Calculated properties

1. ZnInGaO₄ (IGZO) in R3m, Li in an interstitial position, ordered model, q = +1, n_def = 1×10²⁰ cm⁻³, without phonon-carrier scattering: HSE06 (partly with r2SCAN force constants) + T-matrix and Boltzmann transport (remark: the same calculation in r2SCAN missed its lab check on dopants that give free carriers; the defect's scattering is probably a little low; the real, disordered material conducts heat much less well) mean inverse phonon lifetime at 0.5 THz from defect-induced force-constant changes alone 0.013 ns⁻¹, mean inverse phonon lifetime at 1 THz from defect-induced force-constant changes alone 0.21 ns⁻¹, mean inverse phonon lifetime at 1.5 THz from defect-induced force-constant changes alone 1.4 ns⁻¹